Within r2SCAN meta-GGA, Ca₄GaZn₂ in R3̄m is found to have an average imaginary part of the interband relative permittivity (800–2500 nm) of 41.
Within r2SCAN+rVV10, Y4S3 in R-3m is found to have a mean Y Bader volume of 20.2 Å3 and a mean S Bader volume of 26.8 Å3.
CoPt in Cmcm was studied in r2SCAN meta-GGA, where its ωp equals 5.98 eV, its root mean square (RMS) electron velocity on the Fermi surface equals 5.57 ×10⁵ m/s, its interconnect figure of merit ρλ equals 9.63 ×10⁻¹⁶ Ω m², its minimum plasma frequency equals 5.04 eV, its ħω_p (max) equals 6.87 eV and its best-axis ρλ equals 7.36 ×10⁻¹⁶ Ω m².
Within r2SCAN meta-GGA, CsO₄Pu in P2₁/c is found to have an energy above the convex hull of 0.0 meV/atom, an E_coh of 4.97 eV atom⁻¹, a theoretical density of 6.60 g/cc and a formation energy with SOC of -2.495 eV atom⁻¹.